Formula, Space group, Case, Method, Remark, Result
VN, No. 187, Nb_i diffusion, RPBE on r2SCAN geometries, not checked against measurements, "migration barrier within the (001) plane 2.93 eV; upper bound on the migration barrier for three-dimensional diffusion 3.16 eV; solution energy at the highest saddle point, relative to bulk Nb 12.18 eV; true interstitial energy above the ground-state configuration on a host lattice site 2.14 eV; E_m for the direct interstitial mechanism, solute never residing on a host site 2.47 eV"
reaction Ru(cymene)(tmm)* → Ru(CH2C(CH)CH2)(cymene)* + H* on Ru(0001) precovered with 7.5 O per nm², -, "1.59 nm² cell, cymene: p-cymene, tmm: trimethylenemethane", harmonic transition-state theory on RPBE//rev-vdW-DF2, "may be too fast, as any rise to the separated fragments isn't counted; the reactant is unbound in this method, so this means little", log10(k_f/s⁻¹) at 200 °C 5.7; log10(k_f/s⁻¹) at 300 °C 7.0; log10(k_f/s⁻¹) at 400 °C 7.9
oxygen interstitial close to the amorphous HfO2/amorphous InGaZnO4 interface, -, "5.5 Å from interface 2 in a-HfO2, coordinated by 2 Hf and 1 O in the +2 charge state and by 3 Hf in the -2 charge state", hybrid DFT (HSE06), one site in one model; its depth differs with its charge; this method missed its lab check, "isotropic part of the 17O hyperfine tensor at the atom with the largest spin, charge state -1 -56.8 MHz"
α-cristobalite SiO2(101) with 4.9 single silanols per nm², -, "band of the C-H stretch of CH2 bonded to two C (mixed with the symmetric C-H stretch of CH2 bonded to two C; one mode per cell) at the reacting site after the step O-H* + Ir(MeCp)(chd) → O-Ir(chd)* + MeCpH (chd = 1,3-cyclohexadiene), 1.6 nm² cell", rev-vdW-DF2, the product may have lower forms, mean bond distance of the stretching bonds 1.106 Å
4H-SiC, P63mc, "Ta on C's site, 4H polytype, quasi-cubic (k) C site, charge +3, Ta relaxed off the site, like an interstitial beside a vacancy, no free-carrier scattering, averaged over directions", r2SCAN + T-matrix and Boltzmann transport, this method missed its lab check on dopants that give free carriers; the defect's scattering is probably a little low, defect concentration for a 10% reduction in lattice thermal conductivity at 300 K 6.7e+17 per cm³; defect concentration for a 50% reduction in lattice thermal conductivity at 300 K 1.4e+19 per cm³
a parallel bilayer of H-WTe2 on HfS2 in AbC BcB stacking, -, "sites lettered from the bottom, anions in capitals, strained to a common lattice", optB86b-vdW, "not checked against measurements; rough, as the gap is nearly or fully closed", ΔV (top vacuum − bottom vacuum) 454.5 mV; interlayer shear mode (SM) frequency for rigid layers 12.5 cm-1; rigid-layer breathing mode frequency 27.5 cm-1
a free-standing (110) film of 10 cation layers cut from rock salt (Fm-3m) AlN, -, "2×2 cell, with 2 HF taken up on each face per 46 Å² cell", r2SCAN+rVV10, the same calculation in HSE06 missed its lab check; sensitive to the arrangement of H; the k-mesh can miss a band edge, mean bulk-based ionization potential (IP) of the top and bottom surfaces 5.26 eV
adsorbate-free hexagonal La2O3(0001) surface, -, "reaction LaCl3* + pyridine(g) → LaCl3(py)* (py = pyridine) at a top La atom (originally bonded to 6 O), in-plane supercell area: 1.20 nm2", r2SCAN+rVV10, not checked against measurements; a state may be metastable, ligand-uptake reaction energy -0.44 eV
gas-phase reaction BMe2(O2CH) → BMe2 + O2CH, -, -, CCSD(T)//PBE0-D3(BJ), not checked against measurements; a large T1 diagnostic; the program warned about an electronic state, "bond dissociation enthalpy, ΔH_298 560.9 kJ/mol"
β-Ga2O3, C2/m, "Si on Ga's site next to Zn on Ga's site, charge +1, spin 1/2, on the Ga site with 4 O at a mean 1.84 Å and the Ga site with 4 O at a mean 1.84 Å, about C1 symmetry, nucleus: Zn with 4 O at 1.88 to 2.02 Å, part of the defect, 2.02 Å from the atom with the most spin", PBEsol on HSE06 geometries, -, C_Q(⁶⁷Zn) -23.4 MHz; local spin population from Voronoi analysis 0.014 electrons
"SiH2I2(ads) → SiHI2(ads) + H(ads) on TiSi2(111) (C54 phase, Si termination, Cl precoverage 10.3 nm⁻²)", -, periodic surface cell of 1.36 square nanometres, r2SCAN+rVV10//rev-vdW-DF2, "the same calculation in rev-vdW-DF2 missed its lab check on clean surfaces' barriers; the surface itself rearranges; the layer rearranges into a lower form than its reference; the layer has a lower arrangement that the search missed; counts from the reactant's rearranged layer; may include a further rebuilding of the surface; the barrier may be too low, as DFT didn't follow the whole path", "forward barrier E_a,fwd, referenced to the adsorbed reactant 1.64 eV"
amorphous indium gallium zinc oxide with an atomic ratio of In:Ga:Zn = 1:3:6, -, "In atom (bonded to 5 O; 3.08 Å from the defect) at an O vacancy (charge +2; the missing O was bonded to 1 In and 3 Zn; nearest metals Zn at 2.2 Å, Zn at 2.2 Å, Zn at 2.3 Å, In at 2.4 Å and Zn at 3.0 Å)", DFT (r2SCAN), "not checked against measurements; a learned potential made the glass; includes a lasting rearrangement of the glass; without the cell's charged background, about 0.2 eV higher per unit of positive charge; with the core hole its sign may differ", "initial-state chemical shift of the In 1s binding energy from its mean in the defect-free film 0.70 eV; ΔE_B(In 1s, initial state) with respect to the same site in the defect-free cell 0.43 eV"